Calculated properties

Q: What does LAK on r2SCAN geometries give for a Zn atom (bonded to 4 O; 2.51 Å from the defect) at an O vacancy holding two H (charge +2; as one H on metal and a hydroxyl; the missing O was bonded to 4 Zn; nearest metals Zn at 2.1 Å, Zn at 2.2 Å, Zn at 2.3 Å, Zn at 2.8 Å and Zn at 3.7 Å) in amorphous GaZnO_x (Ga/Zn = 1/5) (remark: such values missed their lab check; a learned potential made the glass)?
A: The ⁶⁷Zn NQCC (C_Q) is -35.0 MHz.

Task: estimate the r2SCAN+rVV10//rev-vdW-DF2 result for the reaction RuCp2* → Ru(cyclo[CCHCHCHCH])(Cp)* + H* on Ru(0001) precovered with 10.1 H per nm² (1.59 nm² cell) (remark: the same calculation in rev-vdW-DF2 missed its lab check on clean surfaces' barriers; the search may have missed a lower arrangement of the layer; any barrier to entering the layer is left out).
Answer: apparent activation energy relative to the gas-phase reactant -1.06 eV

Task: estimate the rev-vdW-DF2//r2SCAN+rVV10 result for the reaction HfCp(NMe2)3 → Hf(C5H5)(NMe2)2* + NMe2* (opening one of the surface's Si-O bonds; HfCp(NMe2)3 = (cyclopentadienyl)tris(dimethylamido)hafnium) on dehydrated amorphous SiO2 with 1.4 free OH groups per nm² and strained, exposed Si atoms (1.45 nm² cell) (remark: r2SCAN+rVV10 missed its lab check on barriers; a lower path may exist; an unconfirmed saddle; one patch of a glass that a learned potential made; the slab has a lower form).
Answer: ETS relative to the separated reactants -1.99 eV

Task: estimate the r2SCAN+rVV10//rev-vdW-DF2 result for SiFCH3/Ir(111) (remark: the same calculation in rev-vdW-DF2 missed its lab check).
Answer: formation energy with CH4(g), SiH4(g), HF(g) and H2(g) as reference species -3.22 eV